Simulation summary

HSE12 predicts that Ir5Ni (space group P4/mmm) has a calculated band gap of 0.00 eV. r²SCAN+D3(BJ) gives SnSiO4 (space group I-4) (at 7.5 GPa) a calculated band gap of 3.42 eV. DFT (LDA) predicts that ScPt2Ag (space group P4/mmm) has a calculated band gap of 0.00 eV. HSE06+D3(BJ) gives Hf3S2SeTe3 (space group R3) (under biaxial strain of -2% in the (0001) plane) a calculated band gap of 0.00 eV. DFT-r2SCAN gives Al4P3As (space group P-4m2) ([100] axis strained by +1.6%, remaining dimensions unchanged) a calculated band gap of 1.71 eV. DFT-HSE06 gives Sc2O2Se (space group P-3m1) a calculated band gap of 2.10 eV. DFT-HSE06 gives Au5AgZn (space group P4/mmm) a calculated band gap of 0.00 eV. DFT (LDA) gives BeCd3O4 (space group I-42m) a calculated band gap of 0.35 eV.